Compound & Symmetry & Functional & Mean electron mass [m_e] \\
\hline
Mg$_2$SnGeO$_6$ & C2/m & GGA-PBEsol & 0.26 \\